Computed values

Formula  Symmetry  Method  Reflectance at 450 nm [%]  Reflectance at 550 nm [%]  Reflectance at 633 nm [%]  Reflectance at 650 nm [%]
NiRu<sub>5</sub>Ga<sub>6</sub>  Immm, orthorhombic  r2SCAN meta-GGA  42  44  42  42
Mg<sub>2</sub>Ir<sub>5</sub>SiB<sub>2</sub>  P4/mbm, tetragonal  r2SCAN meta-GGA  46  44  42  41
Y<sub>2</sub>Cu<sub>3</sub>Ga  Imm2, orthorhombic  r2SCAN meta-GGA  41  65  69  70
LiPd<sub>7</sub>  Fm-3m, cubic  r2SCAN meta-GGA  66  66  73  74
BaPd5Ga2  Immm  r2SCAN meta-GGA  58  55  58  58
Zr3RhAl3Si2  P-62m  r2SCAN meta-GGA  50  49  57  57
Cu<sub>4</sub>AuGa<sub>2</sub>  Immm, orthorhombic  r2SCAN meta-GGA  65  67  71  73
Hf<sub>2</sub>As<sub>2</sub>TeS  Imm2, orthorhombic  r2SCAN meta-GGA  41  41  42  42
HfZrAs  Pnma, orthorhombic  r2SCAN meta-GGA  45  48  51  52
Cu<sub>6</sub>TiNbS<sub>8</sub>  P-4m2, tetragonal  r2SCAN meta-GGA  32  24  22  22
La<sub>2</sub>Ir<sub>2</sub>Ge<sub>2</sub>C  C2/m, monoclinic  r2SCAN meta-GGA  44  45  47  46
Sr<sub>2</sub>Rh<sub>3</sub>PdGa<sub>4</sub>  P-4m2, tetragonal  r2SCAN meta-GGA  56  59  63  64
CaY<sub>2</sub>Ga<sub>9</sub>  P4/mmm, tetragonal  r2SCAN meta-GGA  75  76  75  75
Y<sub>2</sub>Hf<sub>3</sub>Zn<sub>2</sub>  R3m, rhombohedral  r2SCAN meta-GGA  54  54  55  56
Ca2Pd2Cu  C2/c  r2SCAN meta-GGA  48  48  54  55
YPdSi<sub>3</sub>  I4mm, tetragonal  r2SCAN meta-GGA  58  56  56  57